compound, case, theory, remark, "log10 of the site-normalized net reaction rate in s⁻¹ at 150 °C, with competing channels neglected", "log10 of the site-normalized net reaction rate in s⁻¹ at 250 °C, with competing channels neglected", "log10 of the site-normalized net reaction rate in s⁻¹ at 350 °C, with competing channels neglected"
amorphous SiO2 film surface with an areal OH density of 4.1/nm², "reaction O-[C3H9Si]* + Ru(EtCp)(dmpd) → O-Ru(EtCp)* + [C3H9Si]dmpd (Ru(EtCp)(dmpd) = (2,4-dimethylpentadienyl)(ethylcyclopentadienyl)ruthenium) at a full inhibitor layer of (dimethylamino)trimethylsilane (bound by SiMe3(NMe2) + H* → SiC3H9* + C2H7N; 2.8 per nm²), 10 Pa gas pressure, 1.45 nm² cell", transition-state theory on r²SCAN+rVV10, "not checked against measurements; from a constrained structure, not a true saddle; one patch of a glass that a learned potential made; the final products' energy is unknown; the slab has a lower form; with estimated vibrations", -42.6, -34.8, -29.5